[optB88-vdW//rev-vdW-DF2] decomposition of adsorbed AlH(CH3)2 to adsorbed AlH(CH3) and CH3 over Al/Ir-terminated IrAl(110) with 15.6 preadsorbed iridium atoms per square nanometer, slab cell with a surface area of 1.02 nm² (remark: the same calculation in rev-vdW-DF2 missed its lab check on clean surfaces' barriers; a bond is so stretched that an adsorbate may be little more than its pieces; an adsorbed state may be short-lived; further bonds break past the saddle): reverse activation barrier from the separately adsorbed products = 1.22 eV
[r²SCAN+rVV10//rev-vdW-DF2] the reaction Ni(CH2CHCH2)2* → Ni(CH2CHCH2)(CH2CCH2)* + H* on Ni-terminated δ-Ni2Si(100) (axes b < a < c) precovered with 8.6 SiCl per nm², 1.05 nm² cell (remark: the same calculation in rev-vdW-DF2 missed its lab check on clean surfaces' barriers; the surface itself rearranges; the layer rearranges into a lower form than its reference; an adsorbed state may be short-lived; the layer has a lower arrangement that the search missed; the layer rearranges into a higher form than its reference, and a lower one may exist; the barrier may be too low, as DFT didn't follow the whole path): reverse activation barrier from the separately adsorbed products = 3.64 eV
[RPBE//rev-vdW-DF2] splitting of surface-bound SiH2Cl2 into adsorbed SiHCl2 and one hydrogen adatom on the silicon-terminated (112) face of tetragonal WSi2 precovered with 12.9 oxygen atoms per square nanometer, slab cell with a surface area of 1.24 nm² (remark: the surface itself rearranges; the barrier may be too high, as the path starts above the reactants' lowest state; the layer rearranges into a higher form than its reference, and a lower one may exist; may include a further rebuilding of the surface): reverse activation barrier from the separately adsorbed products = 2.20 eV
[r²SCAN+rVV10//rev-vdW-DF2] Si3H8(ads) → SiH3SiH2(ads) + SiH3(ads) on Si-terminated MoSi2(112) (tetragonal phase) precovered with 4.0×10¹⁴ N(CH3)2 per cm², slab cell with a surface area of 1.24 nm² (remark: the same calculation in rev-vdW-DF2 missed its lab check on clean surfaces' barriers; an adsorbed state may be short-lived; only an estimate, as no saddle converged): reverse activation barrier from the separately adsorbed products = 2.08 eV
[RPBE//rev-vdW-DF2] the reaction SiH2I2* → SiHI2* + H* on Si-terminated CoSi2(111) precovered with 0.7 iPr-dad per nm², 1.49 nm² cell, iPr-dad: 1,4-diisopropyl-1,4-diazabutadiene (remark: the saddle is mainly another motion than the bond's breaking): reverse activation barrier from the separately adsorbed products = 1.33 eV, energy of the transition state relative to the gas-phase reactant = 0.63 eV
[RPBE//rev-vdW-DF2] reaction Si2H6* → 2 SiH3* on Co/Si-terminated CoSi(100) precovered with 3.2 Me-amd per nm², 1.56 nm² cell, Me-amd: N,N'-dimethylacetamidinate (remark: the layer has a lower arrangement that the search missed; the saddle has no imaginary mode on a rigid slab): reverse activation barrier from the separately adsorbed products = 1.16 eV, energy of the transition state relative to the gas-phase reactant = 1.42 eV
[r²SCAN+rVV10//rev-vdW-DF2] reaction SiH3CH3* → CH3* + SiH3* on Si-terminated IrSi(011) (axes b < a < c) precovered with 2.5 CH2CHCH2 per nm², slab cell with a surface area of 1.57 nm² (remark: the same calculation in rev-vdW-DF2 missed its lab check on clean surfaces' barriers; the layer rearranges into a higher form than its reference, and a lower one may exist): reverse activation barrier from the separately adsorbed products = 3.63 eV
[rev-vdW-DF2] decomposition of surface-bound MoOF4 to surface-bound MoOF3 and F on Mo(110) with 10.7 coadsorbed O atoms per nm², slab cell with a surface area of 1.12 nm² (remark: this method missed its lab check on clean surfaces' barriers; the layer rearranges into a higher form than its reference, and a lower one may exist; the layer has a lower arrangement that the search missed): reverse activation barrier from the separately adsorbed products = 1.17 eV
[RPBE//rev-vdW-DF2] elementary step SiH3CH3* → SiH2CH3* + H* on NiSi(111) (Ni/Si termination, CH3 precoverage 5.2 nm⁻²), slab cell with a surface area of 1.16 nm² (remark: DFT didn't follow the whole path): reverse activation barrier from the separately adsorbed products = 0.52 eV, energy of the transition state less that on the clean surface, both relative to the gas = 0.78 eV
[RPBE//rev-vdW-DF2] reaction I2* → 2 I* on Si-terminated MnP-type RhSi(011) (axes b < a < c) precovered with 8.8 Cl per nm², slab cell with a surface area of 1.58 nm² (remark: the saddle has no imaginary mode on a rigid slab): reverse activation barrier from the separately adsorbed products = 1.51 eV
[rev-vdW-DF2] the reaction MoO2* → MoO* + O* on Si-terminated Mo3Si(110) precovered with 14.8 Si per nm², 1.35 nm² cell (remark: this method missed its lab check on clean surfaces' barriers; the surface itself rearranges; an adsorbed state may be short-lived; the layer has a lower arrangement that the search missed; the saddle has no imaginary mode on a rigid slab; a lower path, on which other bonds change too, may exist; the barrier may be too low, as DFT didn't follow the whole path): reverse activation barrier from the separately adsorbed products = 1.49 eV
[r²SCAN+rVV10//rev-vdW-DF2] N2* → 2 N* on NH-precovered Ir(211) (9.1 NH/nm²), slab cell with a surface area of 1.09 nm² (remark: the same calculation in rev-vdW-DF2 missed its lab check on clean surfaces' barriers; the barrier may be too high, as the path starts above the reactants' lowest state): reverse activation barrier from the separately adsorbed products = 0.96 eV, energy of the transition state relative to the gas-phase reactant = 2.06 eV, energy of the transition state less that on the clean surface, both relative to the gas = 1.70 eV
[rev-vdW-DF2] bond scission Si3H8* → SiH3SiHSiH3* + H* on Ru/Si-terminated CsCl-structure RuSi(110) bearing 3.1 coadsorbed PF3 per nm², slab cell with a surface area of 0.97 nm² (remark: this method missed its lab check on clean surfaces' barriers; an adsorbate has partly split; an adsorbed state may be short-lived): reverse activation barrier from the separately adsorbed products = 0.73 eV
[RPBE//rev-vdW-DF2] reaction SiH2I2* → SiH2I* + I* on Si-terminated PtSi(011) (axes b < a < c) precovered with 6.3 I per nm², slab cell with a surface area of 1.58 nm² (remark: the surface itself rearranges; the barrier may be too high, as the path starts above the reactants' lowest state; the layer rearranges into a higher form than its reference, and a lower one may exist): reverse activation barrier from the separately adsorbed products = 0.47 eV
[RPBE//rev-vdW-DF2] the reaction CH3CH2I* → CH2CH2I* + H* on Rh(111) precovered with 1.9 (Cp) per nm², 1.57 nm² cell (remark: an adsorbed state may be short-lived; only an estimate, as no saddle converged; further bonds break past the saddle): reverse activation barrier from the separately adsorbed products = 0.75 eV
[RPBE//rev-vdW-DF2] elementary step Si2H6_ad → 2 SiH3_ad on Ru(10-15) with an O precoverage of 8.9 × 10¹⁴ atoms/cm², slab cell with a surface area of 1.35 nm² (remark: the layer rearranges into a higher form than its reference, and a lower one may exist; the search may have missed a lower arrangement of the layer): reverse activation barrier from the separately adsorbed products = 2.53 eV, energy of the transition state relative to the gas-phase reactant = 0.54 eV
[RPBE//rev-vdW-DF2] dissociation of adsorbed Co(CO)2 into adsorbed Co(CO) and CO on the Al/Co-terminated CoAl(110) surface already bearing 6.6 CO per nm², slab cell with a surface area of 0.91 nm²: reverse activation barrier from the separately adsorbed products = 0.74 eV, energy of the transition state less that on the clean surface, both relative to the gas = 1.56 eV
[rev-vdW-DF2] the reaction SiH2Cl2* → SiH2Cl* + Cl* on Si-terminated NiSi2(111) precovered with 15.6 Ni per nm², 1.15 nm² cell (remark: this method missed its lab check on clean surfaces' barriers): reverse activation barrier from the separately adsorbed products = 0.36 eV, energy of the transition state relative to the gas-phase reactant = -1.61 eV
[rev-vdW-DF2] reaction H2* → 2 H* on Al-terminated Al3Ta(110) precovered with 21.5 H per nm², slab cell with a surface area of 1.4 nm² (remark: this method missed its lab check on clean surfaces' barriers; the layer rearranges into a higher form than its reference, and a lower one may exist; the barrier may be too high, as the path starts above the reactants' lowest state; the layer is metastable; the products may have a lower form, or attract): reverse activation barrier from the separately adsorbed products = 0.70 eV
[r²SCAN+rVV10//rev-vdW-DF2] surface reaction SiH3Cl* → SiH3* + Cl* over Si-terminated TaSi2(10-12) with a preadsorbed Cl density of 9.2 per nm², slab cell with a surface area of 1.53 nm² (remark: the same calculation in rev-vdW-DF2 missed its lab check on clean surfaces' barriers; the surface itself rearranges; the layer rearranges into a higher form than its reference, and a lower one may exist; an adsorbed state may be short-lived; the layer has a lower arrangement that the search missed; the barrier may be too high, as the path starts above the reactants' lowest state; counts from the reactant's rearranged layer; the top may be too high, as its layer is in a higher form than the reactant's; may include a further rebuilding of the surface; the layer is metastable): reverse activation barrier from the separately adsorbed products = 1.40 eV
[RPBE//rev-vdW-DF2] reaction AlH(CH3)2* → Al(CH3)2* + H* on Al-terminated Al3Ti(110) precovered with 3.6 CH3CH(CH3)O per nm², slab cell with a surface area of 1.4 nm² (remark: the layer rearranges into a higher form than its reference, and a lower one may exist; an adsorbed state may be short-lived; the barrier may be too low, as DFT didn't follow the whole path): reverse activation barrier from the separately adsorbed products = 1.49 eV
[optB88-vdW//rev-vdW-DF2] dissociation of SiH3Cl* into SiH2Cl* and H* on the Si-terminated NbSi2(10-12) surface precovered with 13.7 Si atoms/nm², slab cell with a surface area of 1.53 nm² (remark: the same calculation in rev-vdW-DF2 missed its lab check on clean surfaces' barriers; the surface itself rearranges; the layer has a lower arrangement that the search missed): reverse activation barrier from the separately adsorbed products = 1.62 eV
[rev-vdW-DF2] the reaction SiH2Cl2* → SiHCl2* + H* on Si-terminated C54-TiSi2(111) precovered with 5.9 I per nm², 1.36 nm² cell (remark: this method missed its lab check on clean surfaces' barriers; the surface itself rearranges; an adsorbed state may be short-lived; the layer has a lower arrangement that the search missed; counts from the reactant's rearranged layer; the top may be too high, as its layer is in a higher form than the reactant's): reverse activation barrier from the separately adsorbed products = 1.03 eV
[rev-vdW-DF2] reaction AlCl* → Al* + Cl* on Al/Rh-terminated RhAl(110) precovered with 4.9 AlCl per nm², slab cell with a surface area of 1.01 nm² (remark: this method missed its lab check on clean surfaces' barriers; an adsorbed state may be short-lived; the barrier may be too high, as the path starts above the reactants' lowest state): reverse activation barrier from the separately adsorbed products = 0.49 eV
[r²SCAN+rVV10//rev-vdW-DF2] the reaction C2H2* → 2 CH* on Al-terminated θ-CuAl2(001) precovered with 5.5 N per nm², 1.46 nm² cell (remark: the same calculation in rev-vdW-DF2 missed its lab check on clean surfaces' barriers; the surface itself rearranges; the barrier may be too high, as the path starts above the reactants' lowest state; the layer rearranges into a higher form than its reference, and a lower one may exist): reverse activation barrier from the separately adsorbed products = 2.07 eV